Simulation summary

Formula, Symmetry, Functional, Elastic constant (C11) [GPa], Elastic constant (C12) [GPa], Elastic constant (C13) [GPa], Elastic constant (C22) [GPa], Elastic constant (C23) [GPa], Elastic constant (C33) [GPa]
Y3RhPt2Ga2Sn, Amm2, DFT (r2SCAN), 140, 101, 100, 174, 82.3, 169